Task: estimate the DFT-HSE06 result for Li6NBr3 (I4/m).
Answer: calculated energy band gap 3.43 eV

Q: What does DFT-r2SCAN give for SrCo2S2 (strontium cobalt sulfide) (I4/mmm)?
A: The magnetization M is 0.80 μB per atom.

Task: estimate the DFT-r2SCAN result for Ti3VC4 (titanium vanadium carbide) (Pm-3m).
Answer: bulk modulus B_0 277 GPa

Q: What does r2SCAN+rVV10 give for Mg2Mn2P2O (I4/mmm)?
A: The ΔE_f is -1.20 eV atom⁻¹.

Q: What does DFT-r2SCAN give for Ta4SbAs3 (Pmm2)?
A: The elastic shear modulus is 91 GPa and the elastic modulus is 233 GPa.

Q: What does DFT-r2SCAN give for Ba2YCu4O8 (Cmmm)?
A: The magnetization M is 0.00 μB per atom.

Task: estimate the DFT-PBE result for YHfTaO6 (yttrium hafnium tantalum oxide) (P312).
Answer: magnetization M 0.00 μB per atom

Q: What does DFT-r2SCAN give for elpasolite-type N2H8NaFeF6?
A: The largest site-resolved magnetic moment is 4.01 μB, the saturation magnetization is 0.00 T and the FM stabilisation energy against the most favourable competing order is -1 meV per magnetic atom.

Task: estimate the DFT-r2SCAN result for YCrFeSi2 (yttrium chromium iron silicide) (P4/nmm).
Answer: ΔE_f -0.55 eV atom⁻¹

When H2 (solid, P63/mmc) is measured, the optical gap is 11.1 eV (solid hydrogen, absorption edge, approximate).
Q: What does DFT-HSE06 give for H (P63/mmc)?
A: The calculated energy band gap is 10.22 eV.

Q: What does DFT-r2SCAN give for EuCd(CO3)2 (R-3) (remark: the magnetic order is undecided)?
A: The magnetization M is 0.70 μB per atom.

Q: What does DFT-r2SCAN give for TiLi2GeO5 (P4/nmm)?
A: The ΔE_f is -2.53 eV atom⁻¹.